Computed values

We ran r2SCAN+D3(BJ) on Hf2ZrS2Se4 [Cm, monoclinic] (at 8 GPa) and found that its lattice constant a is 12.85 Å, its lattice constant b is 3.603 Å, its c-axis length is 8.378 Å, its D_calc is 7.278 g/cm^3, its nearest-neighbor distance averaged over all atoms is 2.550 Å and its shortest Zr–neighbor distance in the first coordination shell is 2.514 Å.
We ran GGA-PBEsol on InAlO3 [R3c, rhombohedral] and found that its mean atomic volume is 10.2 Å³ per atom.
When Co3Pt [Pm-3m, cubic] (at 20 GPa) is calculated with r2SCAN meta-GGA (remark: without LO-TO splitting), the ω_max(Γ) is 263 cm-1.
When cubic SnTe is calculated with MACE-MPA-0 (machine-learned potential) (remark: doubtful: it includes the strain energy of another functional's geometry), the ΔEf is -0.31 eV/atom. Experiment gives it a formation enthalpy of -59.4 kJ/mol.
We ran GGA-PBE on HfZrO4 [Pc, monoclinic] (-2.4% biaxial strain in the (001) plane) (remark: doubtful) and found that its electron effective mass is 1.37 mₑ.
When PtAu [Pm-3m, cubic] is calculated with GGA-PBEsol (remark: doubtful), the total energy with respect to the CuPt structure type is 101.9 meV atom⁻¹.
When LaLuO3 [P3m1, trigonal] is calculated with GGA-PBEsol, the lattice constant a is 3.729 Å, the c-axis length is 5.855 Å, the D_calc is 8.522 g/cm^3, the nearest-neighbor distance averaged over all atoms is 2.255 Å, the shortest La–neighbor distance in the first coordination shell is 2.320 Å and the maximum distance from La to its first-shell neighbors is 2.622 Å.
We ran PET-MAD-S 1.6 (machine-learned potential) on SiGe [Ama2] and found that its mean atomic volume is 21.4 Å³ per atom.
When PbSc2B2O7 [R32, rhombohedral] (-2% uniaxial strain along [0001]) is calculated with r2SCAN meta-GGA, the mean atomic volume is 16.7 Å³ per atom.
When PbCaHfZrO6 [F-43m] is calculated with GGA-PBEsol (remark: doubtful), the hole effective mass (harmonic mean over directions) is 1.472 mₑ.
When MnZnC2O6 [R-3, rhombohedral] is calculated with GGA-PBE, the maximum local spin moment is 4.405 Bohr magnetons.
When CuYCl4 [P2/m, monoclinic] is calculated with optB88-vdW, the calculated VBM–CBM gap is 1.26 eV.
We ran r2SCAN meta-GGA on Fe4N [P-43m, cubic] and found that its magnetic moment per atom is 2.05 μB/atom. When Fe4N (Pm-3m) is measured, the saturation moment per atom is 1.77 μB.
We ran r2SCAN meta-GGA on GaIn3N4 [P-43m, cubic] and found that its mean atomic volume is 14.5 Å³ per atom.
We ran r2SCAN meta-GGA on Bi2TiAlO6 [Fm-3m, cubic] (at 6 GPa) and found that its mean atomic volume is 11.1 Å³ per atom.
We ran DFT-LDA on La2AgGa [P4/mmm, tetragonal] (at 6 GPa) (remark: doubtful: the average over energy may be far from the value at the Fermi level itself, and can even change the other way) and found that its density of states within about 0.2 eV of the Fermi energy is 0.861 states/eV per atom.